Compound  Space group  Case  Method  Result
Co2FeNi3(110)  P4mm, no. 99  slab thickness = 6.9 Å  r2SCAN meta-GGA  vacuum work function 4.61 eV
Se2Ta  P63/mmc, no. 194  two-dimensional (2D) nanosheet, 4-layer-thick film  PBE+D3(BJ)  mean nearest-neighbor separation 2.596 Å; vertical distance between the top and bottom atoms 22.44 Å; average layer spacing d_avg 6.356 Å
CdGeO7SiSn  P1, no. 1  -  MACE-MPA-0 (machine-learned potential)  shear sound speed (polycrystalline) 3.202 km/s; Debye temperature ΘD from the average sound velocity 455.5 K
AgF3LiN3Nb2  C2, no. 5  -  SevenNet-0 (machine-learned potential)  E_f -1.45 eV per atom